First-principles data

HgGaAlTeS₂Se in No. 1 was studied in optB86b-vdW (remark: doubtful: it includes the strain energy of another functional's geometry), where its energy of mixing from HgGaAlS3Se and HgGaAlTe3Se in the P1 structure equals 11.03 meV/atom.